Simulation summary

[DFT (PBEsol)] trigonal In₂AlP₂As (#156): formation energy = -0.28 eV/atom
[DFT (PBEsol)] TaGeSi (P3212), (0001) surface, 4.4 Å film: mean NN distance = 2.547 angstrom, distance between the top and bottom atomic planes of the slab = 2.787 angstrom, shortest nearest-neighbor distance = 2.495 angstrom
[DFT (LDA)] monoclinic YCI (#12), sheet, 1-layer-thick film: formation energy = -1.10 eV/atom
[DFT (PBE)] monoclinic GaB₅As₆ (#8), neutral Ga_B (site 4 of 5), 36-atom supercell: average outward movement of the atoms coordinating the defect site = 0.232 angstrom, largest atomic shift in the host crystal = 0.266 angstrom
[DFT (PBE)] orthorhombic Ba₂AlSb (#38), neutral Baᵢ, 32 atoms per supercell, pure elements as reference (remark: doubtful): E_form = 1.67 eV
[GFN1-xTB (tight binding)] triclinic Mo₂SSe₃ (#2), neutral V_Se (site 3 of 3), 24-atom supercell (remark: doubtful: it relaxed to a cell whose proportions differ from the given one's by over 8%): calculated energy of the lowest unoccupied state relative to the highest occupied state = 0.052 eV
[HSE06@PBE] soda niter (sodium nitrate), Hg_Na, substitution level 1/8: calculated energy of the lowest unoccupied state relative to the highest occupied state = 1.043 eV, total magnetization of the cell = 1 Bohr magnetons, largest local magnetic moment (spin contribution) = 0.344 Bohr magnetons
[SevenNet-0+D3(BJ) (machine-learned potential)] periclase (magnesium oxide), (001)-oriented surface, 10.4 Å thick film: surface energy per unit area = 1.31 J/m² [measured: surface energy = 1.2 J/m² ((001) face, extrapolated to 0 K, cleavage or contact angle)]
[rev-vdW-DF2] WMo3Te8 (Pmm2), neutral Mo vacancy (site 2 of 3), 24-atom cell, from the pure elements: E_form = 3.03 eV
[DFT (PBE)] rhombohedral Ge₃Si₅ (#160), neutral V_Si (site 5 of 5), supercell size: 32 atoms, chemical potential limit: Si-rich (remark: doubtful): E_form = 2.89 eV
[DFT (PBE)] K2Pb2Si2O7 (P-3), (10-10) surface, 9.9 Å film: VBM depth below vacuum = 4.55 eV
[EAM (force field)] rhombohedral Mg₂Cu₃Ag (#166): GH = 28.81 GPa, Hill Young's modulus EH = 77.96 GPa, highest Γ-point phonon frequency of the simulation cell = 268.6 cm^-1, ν (Hill average) = 0.353, longitudinal wave velocity of the polycrystalline aggregate = 4.644 km s⁻¹, S-wave velocity of the polycrystalline material = 2.215 km s⁻¹